Simulation summary

Compound; Symmetry; Case; Method; Remark; Result
HfTiN2; Pmmn; (010) surface, 6.6 Å film; DFT (PBEsol); -; electronic density of states near the Fermi level (within about 0.2 eV) 0.337 states/eV per atom
ordered Ta₀.₅Nb₀.₅C; R-3m, rhombohedral; (010) facet, t_film = 4.7 Å; DFT (PBE); -; electronic density of states near the Fermi level (within about 0.2 eV) 0.570 states/eV per atom
hcp Cd; P6₃/mmc, hexagonal; (0001) facet, t_film = 7.9 Å; PW91; doubtful; electronic density of states near the Fermi level (within about 0.2 eV) 0.357 states/eV per atom
Ni₃Cu₂Al₅; P4/mmm, tetragonal; -; DFT (PBE); -; "electronic density of states near the Fermi level (within about 0.2 eV) 0.276 states/eV per atom; G_VRH 67.18 GPa; Hill-averaged Young's modulus 174.3 GPa; c11 201.8 GPa; c12 112.1 GPa; c13 125.7 GPa"
CoNiGeSi; P4mm; (110) surface, 6.6 Å film; optB88-vdW; -; electronic density of states near the Fermi level (within about 0.2 eV) 0.651 states/eV per atom
Ni3Te2; P21/m; (010) surface, 7.6 Å film; DFT (LDA); -; electronic density of states near the Fermi level (within about 0.2 eV) 1.085 states/eV per atom
RuNiAl2; P4/mmm; (110) surface, 4.2 Å film; DFT (PBE); -; electronic density of states near the Fermi level (within about 0.2 eV) 0.845 states/eV per atom
CoNiB₂; Pmc2₁, orthorhombic; -; DFT (LDA); -; electronic density of states near the Fermi level (within about 0.2 eV) 0.599 states/eV per atom